1. gas-phase dissociation ScCl3(OMe2) → ScCl3 + Me2O: B2GP-PLYP-D3(BJ)//ωB97X-D3(BJ) (remark: not checked against measurements) dissociation energy at 0 K 1.60 eV
2. carbon–cadmium neutral-atom pair in isolation, state: lowest found, ratio: interaction energy / unscreened nuclear repulsion energy: scalar-relativistic r2SCAN (remark: not checked against measurements) φ(r = 0.45 Å) 0.0892, φ(r = 0.5 Å) 0.0743, φ(r = 0.6 Å) 0.0501, φ(r = 0.7 Å) 0.0333, φ(r = 0.8 Å) 0.0224, φ(r = 0.9 Å) 0.0155
3. InGaZnO4 (amorphous, low density, 4.75 g/cm³), Zn atom (neighbours O at 1.80, 1.88 and 2.09 Å; nearest metal Ga at 2.83 Å; 2.53 Å from the defect) at an O vacancy (charge +2; the missing O was bonded to 1 In and 2 Zn; nearest metals In at 2.3 Å, Zn at 2.5 Å, Zn at 2.8 Å, Ga at 3.2 Å and Ga at 3.4 Å): LAK on r2SCAN geometries (remark: such values missed their lab check; a learned potential made the glass) nuclear quadrupole coupling constant C_Q of ⁶⁷Zn -48.1 MHz, EFG asymmetry parameter η 0.76
4. clean (111) surface of copper, AlCl3 adsorbed on a full inhibitor layer of butanethiol (bound by BuSH → C4H9S* + ½ H2; 6.1 per nm²), less one molecule per cell,, 10 Pa gas pressure, 1.48 nm² cell: transition-state theory on r2SCAN+rVV10 (remark: not checked against measurements; the adsorbed precursor has a lower state, perhaps behind a barrier; with estimated vibrations) common logarithm of the fraction of sites occupied by the intact molecule at equilibrium at 250 °C, disregarding reactions -7.3